gas-phase dissociative electron attachment e⁻ + Sb(OH)(OiPr)2 → Sb(OH)(OiPr)⁻ + OiPr / B2GP-PLYP-D3(BJ)//ωB97X-D3(BJ) (remark: not checked against measurements) / thermochemical reaction threshold ΔE(0 K): 2.31 eV
pre-reaction complex of the gas-phase protolysis Al(NH2)Cl2 + NH3 → Al(NH2)2Cl + HCl, multiplicity: singlet / ωB97X-D3(BJ) / distance between the Al and Cl atoms whose bond is broken in the reaction: 2.13 Å / MBO of the Al–Cl bond that breaks in the reaction: 1.11 / distance between the H and N atoms whose bond is broken in the reaction: 1.02 Å / MBO of the H–N bond that breaks in the reaction: 0.96 / r_Al–N (bond formed during the reaction): 2.01 Å / MBO of the Al–N bond that forms in the reaction: 0.58
GaAs(110) with one OH on each surface Ga atom and one H on each surface As atom, Zn atom (in C2H5Zn; bonded to C, and to 2 O of the surface) of the adsorbed product of the step O-H* + ZnEt2 → O-ZnEt* + C2H6, at a coverage of 0.74/nm² / r2SCAN ΔSCF on r2SCAN+rVV10 geometries (remark: not checked against measurements; the surface is metastable, as it has a lower form; the product may have lower forms) / core-level Zn 2p3/2 binding-energy shift relative to Zn bonded to 2 C in gaseous ZnEt2: -2.28 eV / initial-state part of the Zn 2p3/2 shift (relative to Zn bonded to 2 C in gaseous ZnEt2): -0.76 eV / final-state (screening) part of the Zn 2p3/2 shift (relative to Zn bonded to 2 C in gaseous ZnEt2): -1.52 eV
hexagonal NbSi2 (niobium silicide) (P6222), In_Nb, element-rich limits at μ_i = μ_i(pure element) or where a vacancy formation energy reaches zero, other compounds neglected / optB86b-vdW on r2SCAN geometries (remark: not checked against measurements) / solution energy of In under Nb-rich conditions, relative to bulk In: 4.57 eV / solution energy of In under Si-rich conditions, relative to bulk In: 2.98 eV
fluorinated α-Al2O3(0001), with 5.1 terminal F and 5.1 bridging F per nm², etch step *AlF2 + HCl(g) → *AlF2-Cl + H (on 1 O) (HCl splitting its H-Cl bond), 1.37 nm² cell / r2SCAN+rVV10 (remark: not checked against measurements) / ΔE_ads prior to reaction (< 0 when bound): -0.46 eV / reaction energy from separated reactants to product: -0.35 eV
hydroxylated (101) face of α-cristobalite SiO2 with 4.9 OH nm⁻² present as single silanols, band of the Si-O stretch of OH bonded to Si (2 modes per cell) at the reacting site before the step Hf-O-H* + SiH(NMe2)3 → Hf-O-SiH(NMe2)2* + HNMe2 (earlier: HfCl4 binds at O-H and loses Cl as HCl, then H2O replaces the grafted group's Cl with OH, releasing HCl (three times)), in-plane cell area of 1.6 nm² / rev-vdW-DF2 (remark: such values missed their lab check in r2SCAN+rVV10) / intensity-weighted harmonic frequency ΣI_iω_i/ΣI_i: 919 1/cm
bare θ-TaN(0001), ending in Ta, ordered monolayer of the amine C12H27N (R-NH2 → RNH2*, R = dodecyl), 4.48 molecules per nm², 1 per cell / rev-vdW-DF2 / number of gauche defects in the chains: 0 per cell / average number of bonds between adsorbate and surface, N_b: 1 per molecule / N(molecule)–Ta(surface) bond length: 2.33 Å
indium zinc oxide (amorphous, 1 In per 1 Zn), In atom (bonded to 6 O; 3.65 Å from the defect) at an O vacancy (charge 0; the missing O was bonded to 2 In and 2 Zn; nearest metals Zn at 1.7 Å, In at 1.8 Å, In at 2.1 Å, Zn at 2.3 Å and Zn at 3.0 Å) / HSE06 on r2SCAN geometries (remark: such values missed their lab check, which had only other elements; a learned potential made the glass) / ¹¹⁵In quadrupolar coupling constant C_Q: 171 MHz
clean monoclinic HfO2(001) surface, C atom (bonded to 2 H and C, and to O of the surface) of intact adsorbed C2H4, at a coverage of 0.95/nm² / PBEsol ΔSCF on r2SCAN+rVV10 geometries (remark: not checked against measurements; the surface is metastable, as it has a lower form; a bond of the surface opens) / ΔBE(C 1s) vs. C bonded to 2 H and C in C2H4(g): 0.47 eV
O vacancy with 2 N in place of 2 O beside it near the interface of orthorhombic Hf0.5Zr0.5O2(100) on amorphous Al2O3, depth in a-Al2O3 = 0.0 Å, relative to interface 1 / TASK (remark: one site in one model; a metastable level in HSE06; the defect moves or rebonds away from this site; includes a wider rearrangement of the stack; the same calculation in HSE06 missed its lab check) / defect charge transition energy (+1/0) above the valence band edge of orthorhombic Hf0.5Zr0.5O2: 2.04 eV
h-BN (P63/mmc), Mg on B's site next to Mg on B's site, at the measured lattice, charge -1, spin 1/2, about C1 symmetry, nucleus: Mg with 4 N at 1.89 to 2.37 Å, part of the defect, 2.0 Å from the atom with the most spin / PBEsol on HSE06 geometries (remark: this charge is never the stable one) / ²⁵Mg nuclear quadrupole coupling constant: -15.3 MHz / net unpaired spin inside the atomic Voronoi polyhedron: 0.000 electrons
adsorbate-free Cu(111), O atom (in CO; bonded to C; one of 2 alike) of the adsorbed product of the step Co(C5H5)(CO)* → Co(C5H5)* + CO* (earlier: CoCp(CO)2 dissociates at its bond to CO), at a coverage of 1.14/nm² / r2SCAN ΔSCF on r2SCAN+rVV10 geometries (remark: its lab check passed, but had no case like this; may be in another magnetic state; the product may have lower forms) / BE(O 1s) relative to the Fermi edge with single-line experimental calibration: 531.36 eV
surface decomposition of CHNH2* to CHNH* + H* on the Al termination of NiAl(100) / rev-vdW-DF2 / N-H separation at the saddle point for the dissociating bond: 1.49 Å / modulus of the imaginary harmonic frequency of the transition structure on a rigid slab: 1236 1/cm / total net Bader charge of the adsorbed species in the TS geometry: -2.02 e / ZPE correction to the forward barrier: -0.21 eV
amorphous Ga-Zn oxide (Ga:Zn = 1:1), Ga atom (bonded to 4 O; 3.88 Å from the defect) at interstitial H (charge -1; as H on metal; nearest metals Zn at 1.7 Å, Zn at 1.7 Å, Ga at 3.1 Å, Ga at 3.2 Å and Ga at 3.4 Å) / r2SCAN (remark: not checked against measurements; a learned potential made the glass; usually not the lowest form at this charge; without the cell's charged background, about 0.2 eV higher per unit of positive charge; with the core hole its sign may differ) / initial-state gallium 1s core-electron binding energy minus its mean value in the film without defects: 0.08 eV / Ga 1s BE shift (initial state only, same atom, defective minus pristine): -0.12 eV
tetragonal IrO2 (iridium oxide) (P42/mnm), rhenium diffusing by the vacancy mechanism, occupying the Ir lattice site, associated with a missing Ir atom / PBEsol on r2SCAN geometries (remark: not checked against measurements) / solute–vacancy binding enthalpy at 0 K (positive when the pair is bound): 1.61 eV
In-Ga-Zn oxide (amorphous, 2:1:3 metal atomic ratio), O atom (neighbours Zn at 1.85 Å (which has 3 O), Zn at 1.93 Å (4 O), In at 2.07 Å (5 O); 3.37 Å from the defect) at an O vacancy (charge +2; the missing O was bonded to 1 Ga and 3 Zn; nearest metals Zn at 2.3 Å, Zn at 2.4 Å, Zn at 2.6 Å, Ga at 3.0 Å and Zn at 3.4 Å), broadened by 1 eV, energy scale aligned to the experimental peak of ZnO / r2SCAN with a full core hole (remark: such values missed their lab check; a learned potential made the glass) / O K-edge XANES onset energy at σ = 0.25 Mb: 531.71 eV / centre of gravity of the oxygen K-edge X-ray absorption spectrum over 528–548 eV: 538.31 eV / photon energy of the 1st of 4 absorption maxima at the oxygen K edge: 532.9 eV / energy of the 2nd of 4 peaks in the O K-edge XANES: 534.7 eV / hν at O K-edge XAS peak 3 of 4: 537.4 eV / energy position of peak 4 of 4 in the O K-edge X-ray absorption near-edge structure: 541.4 eV
adsorbate-free Mo(110), band of the symmetric C-H stretch of CH3 bonded to Pt (one mode per cell) at the reacting site after the step Pt(MeCp)Me3 → Pt(MeCp)Me2* + Me*, in-plane cell area of 1.1 nm² / r2SCAN+rVV10 (remark: such values missed their lab check in r2SCAN+rVV10; other bonds also changed, which the equation doesn't show; the product may have lower forms) / ν̃_harm: 2991 1/cm / ν_anh (Morse estimate): 2860 1/cm / harmonic wavenumber after deuteration (H → D): 2140 1/cm
wurtzite AlN (P63mc), As on Al's site, net spin 0 μB at charge +2 and 1 μB at charge +1 / HSE06 (remark: one charge is never the lowest (negative U)) / mass-weighted atomic displacement between the relaxed +2 and +1 charge states: 1.55 amu^½ Å / max. atomic displacement, +2/+1: 0.29 Å
hydroxylated hexagonal La2O3(0001) with a surface OH concentration of 10.0 × 10¹⁴ cm⁻², surface O atom (bonded to H and 2 La, and to Zr of the adsorbate; 0.1 Å above the adsorbate-free surface's top heavy atom) beside the adsorbed product of the step O-H* + Zr(NMe2)4 → O-Zr(NMe2)3* + HNMe2, at a coverage of 0.83/nm² / r2SCAN on r2SCAN+rVV10 geometries (remark: one of several forms of this termination; the surface is metastable, as it has a lower form; the product may have lower forms; a little less sure, as it converged slowly) / Bader charge on core-ionised O, counting the hole's positive charge: -0.83 e
In2O3 (Ia-3) with Br on 1.04% of the O sites (4.8×10²⁰ cm⁻³), periodic array of neutral dopants, at the undoped r2SCAN lattice, site symmetry 1 / r2SCAN (remark: not checked against measurements) / mean NN distance d_NN of Br: 2.586 Å / length of the shortest bond to bromine: 2.470 Å / length of the longest bond between bromine and its nearest neighbours: 2.709 Å / displacement Δr of Br relative to the host lattice site: 0.38 Å / average distance from the original host atom to its nearest neighbors before substitution: 2.188 Å
N2H4 on the bare (111) surface of bixbyite In2O3, molecular adsorption, coverage 0.56 nm⁻² / ωB97M-V//r2SCAN+rVV10 / E_ads (negative for stable adsorption): -1.53 eV
m-ZrO2, (O_i–O_i) defect complex, charge -2, C1 symmetry, local vibrational mode: the only one, mainly a stretch of O-O / r2SCAN (remark: its lab check passed, but had no case like this) / ν_harm: 938 1/cm / harmonic mode frequency ω (¹⁸O/¹⁸O defect instead of ¹⁶O/¹⁶O): 886 1/cm
ZrSSe on GaSe with the Se plane at the interface (Se-Zr-S upward), AbbA CaB stacking, stacking sequence read from the bottom up, capital letters denote anions, lattice-matched by strain / r2SCAN+rVV10 (remark: not checked against measurements) / theoretical E_g: 0.75 eV
B4 ZnO, Sb_Zn, q = +2, 1 unpaired spin, defect density 1e20 cm⁻³, without phonon-carrier scattering / HSE06 (partly with r2SCAN force constants) + T-matrix and Boltzmann transport (remark: the same calculation in r2SCAN missed its lab check on dopants that give free carriers; leaves out scattering by the defect's spin or reorientation; the longest shear waves are probably too slow) / avg. phonon-defect scattering rate (ΔM only, f = 0.5 THz): 0.0083 ns⁻¹ / avg. phonon-defect scattering rate (ΔM only, f = 1 THz): 0.14 ns⁻¹
indium gallium oxide (amorphous, 1 In per 2 Ga), O atom (bonded to 1 In and 2 Ga at 1.85 to 2.22 Å), quenched, defect-free, sample ID 4 / r2SCAN (remark: such values missed their lab check; a learned potential made the glass) / ¹⁷O quadrupole coupling C_Q (eQV_zz/h): 5.58 MHz / electric-field-gradient (EFG) asymmetry η: 0.55
F on O's site in amorphous In-Zn oxide (In:Zn = 1:2), at an O site originally bonded to Zn at 1.93 Å, Zn at 2.07 Å, Zn at 2.07 Å, Zn at 2.15 Å, Zn at 2.16 Å / HISS (remark: a learned potential made the glass; not checked against measurements; one site in one model) / Fermi level, counted upwards from the conduction band minimum, at which the ion takes two electrons and parts into a neutral O vacancy and a distant ion (charge +1): 0.69 eV
polar orthorhombic (Pca21) ZrO2 with Ca on 6.25% of the cation sites and Mo on 6.25% of the cation sites, stress-free, one quasi-random Zr28Ca2Mo2O64 cell, single domain, axis 1 the long one and 3 along the polarization as counted from fluorite / PBEsol (remark: not checked against measurements; uncertain, as one strain is very soft) / piezoelectric strain coefficient d33: -3.1 pm/V / piezoelectric strain coefficient d31: -5.3 pm/V / piezoelectric strain coefficient d32: -3.3 pm/V / piezoelectric strain coefficient d15: -4.2 pm/V / piezoelectric strain coefficient d24: 11.7 pm/V
diamond cubic Si, (Au_Si–Bi_Si) defect complex, charge -1, spin 1/2, about C1 symmetry, nucleus: Si with 3 Si at 2.32 to 2.36 Å and 1 Au at 2.38 Å, with the most spin / PBEsol on HSE06 geometries (remark: the isotropic part lacks core polarization) / ²⁹Si isotropic hyperfine coupling constant: -72.3 MHz / axial component b of the ²⁹Si hyperfine tensor (A∥ = a + 2b): -17.9 MHz
gallium zinc oxide (amorphous, 1 Ga per 5 Zn), Zn atom (bonded to 4 O; to 5 O without the defect; 2.29 Å from the defect) at an O vacancy holding one H (charge +1; as H on metal; the missing O was bonded to 5 Zn; nearest metals Zn at 1.9 Å, Zn at 2.3 Å, Zn at 2.3 Å, Zn at 2.4 Å and Zn at 2.7 Å) / LAK on r2SCAN geometries (remark: such values missed their lab check; a learned potential made the glass) / C_Q (e²qQ/h) of ⁶⁷Zn: -21.7 MHz
ordered Hf0.5Zr0.5O2 (Pc), (Al_Zr–H_i) defect complex, total magnetic moment 1 μB for q = -1 and 0 μB for q = -2, metastable configuration at q = -1 / HSE06 + one-dimensional multiphonon theory (remark: one charge is never the lowest (negative U); such values missed their lab check badly, and real capture can be far faster) / σ_n (direct multiphonon, 300 K, q = -1): 5.2e-17 cm² / σ_n (direct multiphonon, 150 K, q = -1): 7.4e-18 cm² / σ_n (direct multiphonon, 450 K, q = -1): 1.3e-16 cm² / electron capture coefficient C_n at room temperature by direct multiphonon capture, initial charge state -1: 4.5e-10 cm³/s / apparent activation energy for thermally activated electron capture, from σ_n(T) near 300 K, capture at charge -1: 0.07 eV
reactant-side complex (gas-phase oxidative addition, RhCl3 + N2H4 → Rh(NH2)2Cl3), multiplicity: singlet / ωB97X-D3(BJ) / scissile N–N bond distance: 1.42 Å / Mayer bond order of the nitrogen–nitrogen bond that breaks during the reaction: 1.08 / Rh–N distance for the shorter bond formed in the reaction: 1.94 Å / Mayer bond order of the shorter Rh-N bond formed in the reaction: 0.82 / bond distance d_Rh–N of the longer bond created by the reaction: 2.80 Å / Rh–N bond order (Mayer) for the longer of the bonds formed in the reaction: 0.12
the reaction Mo(NH3)P(PF3)2* → MoP(PF3)2* + NH3* on Mo/N-terminated β-Mo2N(001) / rev-vdW-DF2 / Mo-N separation at the saddle point for the dissociating bond: 2.70 Å / modulus of the imaginary harmonic frequency of the transition structure on a rigid slab: 164 1/cm / total net Bader charge of the adsorbed species in the TS geometry: -0.97 e / ZPE correction to the forward barrier: -0.06 eV